SiO₂(101) (α-cristobalite, 4.9 single silanols/nm²), band of the O-H stretch of weakly hydrogen-bonded OH bonded to Si (the lower in wavenumber of 2 such; one mode per cell) at the reacting site before the step O-H* + InMe3 → O-InMe2* + CH4, 1.6 nm² cell by DFT (PBEsol) => mean length of the stretching bonds 0.984 Å